reaction Ru(C2H5)Cp(CO)2(g) + 71/12 O3(g) → Ru(s) + 9 CO2(g) + 13/4 H2(g) + 7/4 H2O(g)
functional: r2SCAN+rVV10//rev-vdW-DF2
remark: this method missed its lab check, putting depositions too far uphill
electronic reaction energy: -46.39 eV
reaction free energy with each gas at 1 bar (200 °C): -50.89 eV
reaction free energy with each gas at 1 bar (300 °C): -51.76 eV
reaction free energy with each gas at 1 bar (400 °C): -52.63 eV

MgO (space group Fm$\bar{3}$m), Li–Ti complex (LiMg–TiMg), charge +1, atom: Li with 6 O at 2.06 to 2.25 Å, part of the defect
functional: PBEsol ΔSCF on r2SCAN geometries
remark: such values missed their lab check, which had only other elements
core-level Li 1s binding-energy shift (relative to Li on Mg's site at charge -1): 0.83 eV

third transition state in the aqueous cleavage of the Si-Si bond of Si(OH)F-Si on an edge of a ten-atom cage cut from silicon and capped with H, as on a (100) face (a cluster model of silicon) by F⁻ with NH4⁺, 3 further explicit waters, etchant at 1 mol/L, its parts already together, associative path; at this point: H transfer
functional: ωB97M-V/SMD//B3LYP-D4
intrinsic atomic orbital charge on the central Si: 1.65 e
intrinsic atomic orbital charge on the leaving Si: -0.26 e

wurtzite AlN (space group P63mc), Cl on N's site, net spin 1 μB at charge +1 and 0 μB at charge 0, in a metastable form at charge 0
functional: DD-r2SCAN + one-dimensional multiphonon theory with HSE06 coupling
remark: near or past the s-wave limit, so it only shows fast capture; such values missed their lab check badly, and real capture can be far faster
direct multiphonon capture cross-section at 300 K (electron capture at charge +1): 1.2e-12 cm²

wurtzite BeO (space group P63mc), Pt on Be's site
functional: r2SCAN with HSE06 band edges
remark: spin-orbit coupling matters here, and is left out; less sure for a partly filled d or f shell; the host's gap may be too narrow
transition level above valence band (+1/0): 3.55 eV
transition level below conduction band (+1/0): 6.02 eV
transition level above valence band (0/-1): 4.77 eV
transition level below conduction band (0/-1): 4.79 eV
transition level above valence band (-1/-2): 5.89 eV
transition level below conduction band (-1/-2): 3.67 eV

bulk InP (F-43m) in which 1.56% of the indium sites are occupied by yttrium (impurity density 3.1×10²⁰ cm⁻³), periodic dopant array, charge state q = 0, cell fixed to the undoped r2SCAN+rVV10 lattice, no SOC
functional: r2SCAN
remark: not checked against measurements
band velocity relative to the undoped band's (corrected for the array's band folding, conduction band, at the level that one electron per dopant would reach): 0.99
spectral weight kept by the unfolded band (conduction band, at the level that one electron per dopant would reach): 95 %
share of the band on Y (conduction band, at the level that one electron per dopant would reach): 0.8 %
share of the band on the replaced atom before doping (conduction band, at the level that one electron per dopant would reach): 0.9 %

a-In-Ga-O (cation ratio In:Ga = 1:1), In atom (bonded to 5 O; to 6 O without the defect; 3.68 Å from the defect) at an O vacancy with one H 3.7 Å away (charge -1; as H on metal; the missing O was bonded to 1 In and 2 Ga; the metals nearest to the vacant site are In at 1.5 Å, In at 2.0 Å, In at 2.4 Å, In at 3.3 Å and Ga at 3.3 Å)
functional: r2SCAN
remark: such values missed their lab check, which had only other elements; a learned potential made the glass; it may ionize in a larger cell; metals trap two of the electrons, and in HSE06 such forms are almost never as stable as charge +1
quadrupole coupling C_Q of ¹¹⁵In: 274 MHz
field-gradient asymmetry η: 0.65

non-crystalline In–Ga–Zn oxide with [In]:[Ga]:[Zn] = 1:3:6, Ga atom (bonded to 5 O; 3.02 Å from the defect) at an O vacancy holding one H (charge -1; as H on metal; the missing O was bonded to 3 In and 1 Zn; nearest metals In at 2.1 Å, Zn at 2.3 Å, In at 2.4 Å, In at 2.4 Å and In at 3.1 Å)
functional: LAK on r2SCAN geometries
remark: such values missed their lab check; a learned potential made the glass; it may ionize in a larger cell; metals trap two of the electrons, and in HSE06 such forms are almost never as stable as charge +1
quadrupole coupling C_Q of ⁷¹Ga: 18.2 MHz

α-cristobalite SiO2(101) with 4.9 single silanols per nm², band of the O-H stretch of weakly hydrogen-bonded OH bonded to Si (3 modes per cell) at the reacting site after the step O-SiMe3* + SiCl4 → O-SiCl3* + SiMe3Cl (earlier: SiMe3(NMe2) binds at O-H and loses NMe2 as HNMe2), 1.6 nm² cell
functional: rev-vdW-DF2
remark: not checked against measurements; the product may have lower forms
infrared intensity (per cell, field normal to the surface): 91 km/mol

β-Si$_{3}$N$_{4}$, B–Ge complex (BSi–GeSi), charge 0, spin 1/2, about Cs symmetry, nucleus: N with 3 Si at 1.74 to 1.75 Å, 2.81 Å from the atom with the most spin, mean of 2 alike
functional: DD-PBE0 on HSE06 geometries
isotropic ¹⁴N hyperfine coupling a: 5.63 MHz
axial ¹⁴N hyperfine coupling b (A∥ = a + 2b): 4.63 MHz
quadrupole coupling eQVzz/h of ¹⁴N: -1.53 MHz
net spin on the atom (in its Voronoi cell): 0.079 electrons

bare Ir(111), ordered monolayer of the carboxylic acid C7H6O2 (R-COOH → RCOO* + ½ H2, R = phenyl), 5.24 molecules per nm², 2 per cell
functional: BEEF-vdW on rev-vdW-DF2 geometries
remark: not checked against measurements
work function of the uncoated surface: 5.72 eV

low-density amorphous InGaZnO$_{4}$ (4.75 g/cm³), O atom (of those within 4 Å) whose 1s level changes most at an O vacancy holding one H (charge -1; with two electrons trapped on metals)
functional: HSE06 on r2SCAN geometries
remark: such values missed their lab check; a learned potential made the glass; most sites may ionize in a larger cell; some sites aren't minima in HSE06; some sites include a lasting rearrangement of the glass; most sites are probably less stable than at charge +1
size of the quadrupole coupling C_Q of ¹⁷O (mean over 26 sites): 4.34 MHz
size of the quadrupole coupling C_Q of ¹⁷O (lowest of 26 sites): 1.64 MHz
size of the quadrupole coupling C_Q of ¹⁷O (highest of 26 sites): 6.87 MHz
scatter (1σ) of the size of the quadrupole coupling C_Q of ¹⁷O (over 26 sites): 1.44 MHz
size of the quadrupole coupling C_Q of ¹⁷O (mean over the 3 sites where it's bonded to 2 In and 1 Ga): 5.16 MHz

reaction 5/3 Ni2Al3(s) + NiCl2(g) → 2/3 AlCl3(s) + 13/3 NiAl(s)
functional: optB88-vdW//rev-vdW-DF2
remark: this method missed its lab check, putting depositions too far uphill
electronic reaction energy: -4.70 eV
reaction free energy with each gas at 1 bar (200 °C): -3.77 eV
reaction free energy with each gas at 1 bar (300 °C): -3.58 eV
reaction free energy with each gas at 1 bar (400 °C): -3.40 eV

alpha-Al$_{2}$O$_{3}$, F–H complex (F$_\text{O}$–H$_\text{i}$), total magnetic moment 1 μB for q = +3 and 0 μB for q = +2, metastable configuration at q = +3
functional: HISS
remark: the pair isn't bound at some charges
mass-weighted displacement ΔQ between the charge states (+3/+2): 1.70 amu^½ Å
largest displacement of an atom between the charge states (+3/+2): 0.19 Å

bare Ge(100), with buckled dimers (p(2×2)), N atom (in C2H6N; bonded to 2 C, and to Ge of the surface) of the adsorbed product of the step Sn(NMe2)4 → Sn(NMe2)3* + NMe2*, coverage 0.78 per nm²
functional: PBEsol ΔSCF on r2SCAN+rVV10 geometries
remark: not checked against measurements; the product may have lower forms
core-level N 1s binding-energy shift (relative to N bonded to 2 C and Sn in gaseous Sn(NMe2)4): -0.79 eV

SiH$_{2}$Cl$_{2}$* → SiH$_{2}$Cl* + Cl* on Co/Si-terminated CoSi(100) with 2.6 acac per nm², 1.56 nm² cell, acac: acetylacetonate
functional: optB88-vdW//rev-vdW-DF2
remark: not checked against measurements; it may split as it lands
reaction energy (each species adsorbed separately): -0.38 eV

SiCl4 adsorbed on Si-terminated IrSi(011) (axes b < a < c) precovered with 7.6 Si per nm², 1.57 nm² cell
functional: RPBE//rev-vdW-DF2
remark: the same calculation in rev-vdW-DF2 missed its lab check on clean surfaces
adsorption energy (negative if bound): 0.27 eV
change in adsorption energy from the clean surface (positive if weaker): -0.01 eV

Si-I, Ge–Cu complex (Ge$_\text{Si}$–Cu$_\text{i}$), total magnetic moment 0 μB for q = +1 and 1 μB for q = 0
functional: HISS
remark: depends on the cell's size; from an extrapolated curve; such barriers missed their lab check, and real ones can be far lower
classical capture barrier from the configuration-coordinate curves (electron capture at charge +1): 0.24 eV

wet chemical oxidation of the Si-Si bond in silicon (cluster model Si(OH)$_{3}$-SiH(SiH$_{3}$)$_{2}$) by aqueous HO$_{2}$⁻, stepwise oxidation mechanism, 3 additional explicit waters, etchant concentration 1 mol/L
functional: ωB97M-V/SMD//B3LYP-D4
remark: this method missed its lab check
Gibbs energy barrier at 25 °C (largest rise from the reactants or any minimum reached first): 35.3 kJ/mol
log10 of the Eyring rate per bond in s⁻¹ (25 °C, 1 mol/L of etchant): 6.6
log10 of the second-order Eyring rate constant per bond in L mol⁻¹ s⁻¹ (25 °C, dilute limit): 9.9

SiH$_{3}$N(CH$_{3}$)$_{2}$ adsorbed at Ni/Si-terminated NiSi(111) with 1.3 nm⁻² of pre-adsorbed iPr-amd, 1.54 nm² cell, iPr-amd: N,N'-diisopropylacetamidinate
functional: rev-vdW-DF2
remark: an adsorbed state may be short-lived
shortest bond from adsorbate N to surface Si: 2.04 Å
C-N bond length within the adsorbate: 1.50 Å
N-Si bond length within the adsorbate: 1.84 Å
longest Si-H bond length within the adsorbate: 1.50 Å

gas-phase protolysis MoCp2Cl2 + CH3OH → Mo(CH3O)CpCl2 + CpH
functional: ωB97M-V//ωB97X-D3(BJ)
remark: this method missed its lab check on activation energies
activation enthalpy at 298 K (from separated reactants, triplet path): 101.3 kJ/mol

hydrogenated amorphous silicon carbide (a-SiC:H, 42 at.% H, Si$_{40}$C$_{44}$H$_{60}$ cell), reaction Si-H + H2S → Si-SH + H2 of one molecule with one Si-H bond, arithmetic mean across 3 typical bonds
functional: rev-vdW-DF2 on r2SCAN+rVV10 geometries
remark: barely checked against measurements; the glass is a bond-switching model; probably about 0.2 eV too low, to judge by coupled cluster on molecules
transition-state energy (relative to the free gas and the empty glass): 2.36 eV
activation barrier (from the molecule's lowest state beside the bond): 2.16 eV

TiSi$_{2}$O$_{6}$ (amorphous), one NO molecule, lowest-energy interstitial site of one cell, centre 2.79 Å from the nearest pristine host atom, shortest contact with the host N···Ti 2.64 Å
functional: r2SCAN on r2SCAN+rVV10 geometries
remark: not checked against measurements; a learned potential made the glass; the search can miss sites where the gas takes an electron or reacts
solution energy (from the free gas, negative if bound): -0.23 eV

amorphous Ga2O3, O atom (bonded to 3 Ga; 2.59 Å from the defect) at an O vacancy holding one H (charge +1; as H on metal; the missing O was bonded to 3 Ga; nearest metals Ga at 1.8 Å, Ga at 2.2 Å, Ga at 2.3 Å, Ga at 3.1 Å and Ga at 3.6 Å)
functional: LAK on r2SCAN geometries
remark: such values missed their lab check; a learned potential made the glass
quadrupole coupling C_Q of ¹⁷O: 6.03 MHz